Computed values

Crystal & Space group & System & Theory & Result \\
\hline
tetragonal Au5Zn4Pb & P4/mmm & lattice parameters set to Au5Zn4Ge values & DFT (PBEsol) & D(E) averaged from about 0.2 eV below to about 0.2 eV above E_F 0.264 states/eV per atom \\
Hf2VNi3 & R-3m & - & DFT (PBEsol) & D(E) averaged from about 0.2 eV below to about 0.2 eV above E_F 1.162 states/eV per atom \\
tetragonal Sc3TiPd4 & I4/mmm & (001) biaxial strain, ε = -2% & r2SCAN meta-GGA & D(E) averaged from about 0.2 eV below to about 0.2 eV above E_F 0.860 states/eV per atom; energy relative to the unstrained structure 6.326 meV per atom; average in-plane normal stress (+ tensile, − compressive) -2.446 GPa \\
hexagonal Ba2PtIrSb2 & P-6m2 & - & optB86b-vdW+SOC & D(E) averaged from about 0.2 eV below to about 0.2 eV above E_F 0.858 states/eV per atom \\